Simulation summary

Calculations on an Al atom (bonded to 3 F, and to O of the surface) of intact adsorbed AlF3 on hydroxylated alpha-phase Al₂O₃ (0001) with 15.3 × 10¹⁴ bridging OH groups per cm² (areal coverage of 0.73 per square nanometer) with PBEsol ΔSCF on r²SCAN+rVV10 geometries (remark: its lab check passed, but had no case like this; its calibration, in a metal, may not carry over) yield an Al 2p3/2 core ionization energy (relative to the vacuum level of the surface with no adsorbate, calibrated using one experimental peak) of 79.29 eV.